scandium indium nitride (Sc5In2N7) (R-3m) by PW91 -> m_e* 0.51 m₀
Zr4S5Se3 (P3m1) by r2SCAN -> m_e* 0.54 m₀
boron nitride (BN) (P-6m2), +2% equibiaxial strain in (0001), other strain components zero by LDA (remark: doubtful: the k-points may have missed a band edge, or a crossing of bands) -> m_e* 0.80 m₀
NaAgClBr (R3m) by PBE -> m_e* 0.31 m₀
MgHgSnGeO6 (R3) by PBEsol -> m_e* 0.21 m₀
ZnSeO3 (Pbca), +2.25% uniaxial strain along [100], other dimensions held by PBEsol (remark: doubtful: the k-points may have missed a band edge, or a crossing of bands) -> m_e* 0.92 m₀
barium zirconium titanium oxide (Ba2ZrTiO6) (P4/mmm), at 4 GPa by PBE -> m_e* 0.63 m₀
tetragonal lanthanum vanadate, (100) in-plane biaxial strain of +3% by LDA -> m_e* 1.08 m₀
MgCdGe2O6 (R3) by PBE -> m_e* 0.25 m₀
trigonal Se (P3221) by LDA -> m_e* 0.08 m₀
GeSi6 (R3m), (0001) in-plane biaxial strain of -1% by GFN1-xTB (tight binding) -> m_e* 0.36 m₀
Zn4SbB3O10 (Cm), in the Cd4SbB3O10 lattice by PBE -> m_e* 0.95 m₀
CuPt-ordered GaAlAs2, under uniaxial strain of +1.5% in the [0001] direction by r2SCAN -> m_e* 0.08 m₀
cubic rubidium hexabromostannate by PBEsol -> m_e* 0.38 m₀
magnesium zinc oxide (MgZn3O4) (Amm2), under uniaxial strain of -1% in the [100] direction by PBEsol -> m_e* 0.22 m₀
scandium aluminate (ScAlO3) (R3c) by PBE (remark: doubtful) -> m_e* 2.80 m₀